Simulation summary

H atom loss from gaseous VH$_{2}$ to form VH by CCSD(T)//ωB97X-D3(BJ) (remark: not checked against measurements) → bond cleavage energy at 0 K 2.54 eV
gas-phase dissociation ZrCp2Cl2 → ZrCpCl2 + Cp by ωB97M-V//ωB97X-D3(BJ) (remark: not checked against measurements) → bond cleavage energy at 0 K 3.75 eV
gas-phase dissociation Si(NMe2)(OH) → Si(NMe2) + OH by CCSD(T)//ωB97X-D3(BJ) (remark: not checked against measurements) → bond cleavage energy at 0 K 5.14 eV
the gas-phase dissociation GaCl(NEtMe) → Ga(NEtMe) + Cl by PBE0-D3(BJ)//ωB97X-D3(BJ) (remark: not checked against measurements) → bond cleavage energy at 0 K 2.55 eV
Br atom loss from gaseous HfCl$_{2}$Br$_{2}$ to form HfCl$_{2}$Br by ωB97M-V//ωB97X-D3(BJ) (remark: not checked against measurements) → bond cleavage energy at 0 K 4.44 eV
Cl atom loss from gaseous GeF$_{3}$Cl to form GeF$_{3}$ by r2SCAN-D4//ωB97X-D3(BJ) (remark: not checked against measurements) → bond cleavage energy at 0 K 3.92 eV
gas-phase dissociation Mo(CO)4(CNMe) → Mo(CO)4 + CNMe, CNMe: methyl isocyanide by ωB97M-V//ωB97X-D3(BJ) (remark: not checked against measurements) → bond cleavage energy at 0 K 1.70 eV
the gas-phase dissociation Mo(CO)2(NH3) → Mo(CO)(NH3) + CO by ωB97M-V//ωB97X-D3(BJ) (remark: not checked against measurements; a ground state's spin is unsure) → bond cleavage energy at 0 K 1.70 eV
the gas-phase dissociation RuOF2 → RuF2 + O by CCSD(T)//ωB97X-D3(BJ) (remark: not checked against measurements; some of this molecule's thresholds have a large triples correction) → bond cleavage energy at 0 K 4.27 eV
cleavage of the BF$_{2}$–H$_{2}$O bond in gas-phase BF$_{2}$(OH$_{2}$) by r2SCAN-D4//ωB97X-D3(BJ) (remark: not checked against measurements) → bond cleavage energy at 0 K 0.30 eV
homolytic cleavage of the V–Br bond in gaseous VBr by B2GP-PLYP-D3(BJ)//ωB97X-D3(BJ) (remark: not checked against measurements; includes a large, rough spin-orbit shift; a ground state's spin is unsure) → bond cleavage energy at 0 K 3.59 eV
gas-phase dissociation Ga(NEtMe)2 → Ga(NEtMe) + NEtMe by ωB97M-V//ωB97X-D3(BJ) (remark: not checked against measurements) → bond cleavage energy at 0 K 0.94 eV
the gas-phase dissociation SnF4(NCMe) → SnF3(NCMe) + F, NCMe: acetonitrile by B2GP-PLYP-D3(BJ)//ωB97X-D3(BJ) (remark: not checked against measurements) → bond cleavage energy at 0 K 4.77 eV
gas-phase dissociation Ti(CF3)(OMe)3 → Ti(CF3)(OMe)2 + OCH3 by B2GP-PLYP-D3(BJ)//ωB97X-D3(BJ) (remark: not checked against measurements) → bond cleavage energy at 0 K 4.32 eV
I atom loss from gaseous InClI to form InCl by B2GP-PLYP-D3(BJ)//ωB97X-D3(BJ) (remark: not checked against measurements) → bond cleavage energy at 0 K 0.84 eV
gas-phase dissociation GeMe(SiH3) → GeMe + SiH3 by r2SCAN-D4//ωB97X-D3(BJ) (remark: not checked against measurements) → bond cleavage energy at 0 K 2.26 eV